With PET-MAD-S 1.6 (machine-learned potential), we obtain for the silver lead phosphide Ag₄PbP₁₀ (R3m) a C44 of 22.34 GPa, a Poisson's ratio (Voigt–Reuss–Hill average) of 0.314, a polycrystalline longitudinal elastic wave velocity v_l of 4.330 km s⁻¹, a polycrystalline transverse sound velocity of 2.257 km s⁻¹ and a θ_D from elastic constants of 270.8 K.